| Compound | Space group | Functional | Result |
|---|---|---|---|
| Cs$_2$AgLuBr$_6$ | #225 | r²SCAN+rVV10 shifted to the HSE06 gap | direct optical absorption onset E$_{onset}$ at 10 μm⁻¹ 5.21 eV; α$_{dir}$(589 nm) 0.00 per μm; ideal solar cell efficiency for a 0.5 μm thick absorber with direct absorption only 0.0 % |
| MgSiS3 | P21/m | hybrid DFT (HSE06) | theoretical smallest direct gap 3.06 eV; bandgap calculated with spin–orbit coupling (SOC) 3.01 eV |